DFT results

With HSEsol+SOC, we obtain for Au3In (P6_3/mmc) a density of states within about 0.2 eV of the Fermi level of 0.298 states/eV per atom.